We ran MACE-MPA-0 (machine-learned potential) on CoCuIn₃ (space group P3m1) (under biaxial strain of +1% in the (112̄0) plane) and found that its strain energy is 1.666 meV/atom and its direction-averaged in-plane stress σip (positive for tension) is 1.395 GPa. When Ti₂WSi₂Ge₄ (space group C2) (+0.8% [010] uniaxial strain) is calculated with DFT (r2SCAN), the computed band gap is 0.00 eV. When Co2Ni (space group Cm) (+2% uniaxial strain along [001]) is calculated with DFT (r2SCAN), the net magnetization is 1.45 μ_B/atom. When MoSeTe (space group P6̄m2) (+0.75% [11̄00] uniaxial strain) is calculated with hybrid DFT (HSE06), the computed minimum direct band gap is 1.027 eV. We ran DFT (PBEsol) on AgSb (space group P6₃/mmc) and found that its DOS within ~0.2 eV of EF is 0.425 states/eV per atom and its average Fermi velocity is 8.146 10⁵ m/s. When Ru₃Co₅Si₈ (space group Cm) is calculated with DFT (PBE), the DOS within ~0.4 eV of EF is 0.517 states/eV per atom, the spin polarization near the Fermi level is -7.01 % and the maximum site-projected spin moment is 0.246 μ_B. We ran r²SCAN+D3(BJ) on B4 zinc(II) oxide and found that its ΔE relative to the ZB phase is -8.57 meV/atom. We ran GLLB-SC on a two-dimensional crystal of BiSb₃Se₂Te₄ and found that its computed band gap is 1.26 eV. We ran DFT (r2SCAN) on Al₄NPAs₂ (space group Cm) (under biaxial strain of +3% in the (001) plane) and found that its V/N is 19.2 Å³ per atom. We ran DFT (PBE) on Tb₃Co₆Ge₂ (space group Im3̄m) and found that its formation enthalpy is -0.37 eV/atom. We ran DFT (r2SCAN) on Ti₂Ag (space group I4/mmm) (under biaxial strain of +2% in the (001) plane) and found that its DOS within ~0.2 eV of EF is 0.471 states/eV per atom, its average Fermi velocity is 4.157 10⁵ m/s, its strain energy is 3.315 meV/atom and its direction-averaged in-plane stress σip (positive for tension) is 1.678 GPa. When ordered Hf₀.₂₅Ti₀.₇₅ (space group P6̄m2) is calculated with DFT (LDA), the DOS within ~0.2 eV of EF is 1.019 states/eV per atom and the average Fermi velocity is 2.513 10⁵ m/s. When Cu₃S₂Se (space group P6̄m2) is calculated with DFT (LDA), the DOS within ~0.4 eV of EF is 0.299 states/eV per atom. We ran PET-MAD-S 1.6 (machine-learned potential) on CuSbF4 (space group Cmmm) and found that its wavenumber of the lowest-lying optical phonon at the Brillouin zone centre (negative if imaginary) is -195.4 cm^-1. We ran PBE+D3(BJ) on ordered W₀.₅Mo₀.₅Se₂ (space group C2/m) (-4.5% [010] uniaxial strain) and found that its strain energy is 26.73 meV/atom and its uniaxial stress σ (positive in tension) is -10.06 GPa. When Ga₃PBi₂ (space group Imm2) is calculated with DFT (PBE), the DOS within ~0.2 eV of EF is 0.088 states/eV per atom. When orthorhombic barium difluoride (space group Pnma) is calculated with hybrid DFT (HSE06), the computed band gap is 9.19 eV. In the lab, BaF2 (Fm-3m) shows a band gap of 10.5 eV. When FeTaS₄ (space group Cmmm) is calculated with DFT (PBEsol), the DOS within ~0.4 eV of EF is 0.650 states/eV per atom and the maximum site-projected spin moment is 1.288 μ_B. We ran optB88-vdW on hexagonal lanthanum oxysulphide (under biaxial strain of -1.2% in the (112̄0) plane) and found that its wavenumber of the lowest-lying optical phonon at the Brillouin zone centre (negative if imaginary) is 105.0 cm^-1. We ran PBE+U on ScMnGe₂O₇ (space group Cmme) and found that its V/N is 11.0 Å³ per atom. We ran DFT (PBE) on Ti₂NiSi₃ (space group C222) and found that its formation enthalpy is -0.42 eV/atom. We ran r²SCAN+rVV10 on Mg₂SO (space group P4/mmm) and found that its V/N is 13.7 Å³ per atom. We ran DFT (PBEsol) on HfZrTiN3 (space group P3m1) (-2% uniaxial strain along [0001]) and found that its average Poisson strain is 0.616 %. We ran DFT (PBEsol) on W2Mo3N5 (space group P-6m2) (+1.6% biaxial strain in the (0001) plane, other dimensions held) and found that its mean nearest-neighbour distance is 2.176 angstrom, its minimum distance from N to its nearest neighbors is 2.159 angstrom and its longest N–X distance (X = first-shell neighbor) is 2.241 angstrom.